DFT results

Compound	System	Functional	Remark	Result
(2×1) Si(100) with Cl on every dimer atom, one each	etch step Cl2(g) → Cl (held as an anion, near the surface but with no covalent bond to it) + Cl (on the site's own Si and its neighbour Si), with the surface's Si-Si parted (the first reaction of Cl2 near the Si-Si back bond of (*Si)2(*SiCl)SiCl), 1.18 nm² slab cell	rev-vdW-DF2//r2SCAN+rVV10	not checked against measurements	adsorption energy of the unreacted molecule (negative = exothermic) -0.16 eV; E(product) − E(separated reactants) -0.22 eV
α-cristobalite SiO₂(101) with 4.9 single Si-OH groups per nm²	reaction O-SiCl3* + H2O → O-SiCl2(OH)* + HCl (co-reactant's ligand exchange; following O-H* + SiCl4 → O-SiCl3* + HCl; the grafted Si is bonded to one O of the surface), in-plane supercell area 1.63 nm²	RPBE//r2SCAN+rVV10	not checked against measurements	precursor-state adsorption energy before reaction (negative = bound) -0.39 eV; ΔE_rxn from the separated reactants to the separated products -0.23 eV; ΔE_rxn from the separated reactants to the separated products, at the most favourable site found -0.33 eV; reaction energy from separated reactants to adsorbed products, before desorption -0.34 eV; product desorption energy 0.11 eV